Calculated properties

crystal, symmetry, theory, minimum optical phonon frequency ω_min at the Γ point (imaginary modes negative) [cm⁻¹]
MgLa3Al2, P-3m1, PET-OMat-S (machine-learned potential), 50.45
Mn3Cu4Ge2, "P-62m, #189", SevenNet-0 (machine-learned potential), 67.17